First-principles data

monoclinic Ag₃SrSb₂ in C2/m, neutral missing Sr atom; DFT-r2SCAN; change in net magnetic moment per vacancy: 0.00 Bohr magnetons
CuNi9O10 in P-1, neutral O vacancy; DFT-r2SCAN; change in net magnetic moment per vacancy: 0.00 Bohr magnetons
orthorhombic ordered Mg₀.₇₅Zn₀.₂₅Se in Pmn2₁, neutral missing Zn atom; DFT-r2SCAN; change in net magnetic moment per vacancy: 0.00 Bohr magnetons
orthorhombic Pt₃Ge₂ in Pnma, neutral missing Pt atom; DFT-r2SCAN; change in net magnetic moment per vacancy: 0.00 Bohr magnetons
monoclinic CrAl₇Bi₄O₁₈ in P2, neutral missing O atom; DFT-r2SCAN; change in net magnetic moment per vacancy: 0.00 Bohr magnetons
monoclinic CdAg₂SiTe₂Se₂ in C2, neutral missing Ag atom; r²SCAN+rVV10; change in net magnetic moment per vacancy: 0.00 Bohr magnetons
orthorhombic AlPd₃La₃ in Cmcm, neutral missing Pd atom; DFT-r2SCAN; change in net magnetic moment per vacancy: 0.00 Bohr magnetons
TiNi2Rh in P4/mmm, neutral Ti vacancy; DFT-r2SCAN; change in net magnetic moment per vacancy: 2.31 Bohr magnetons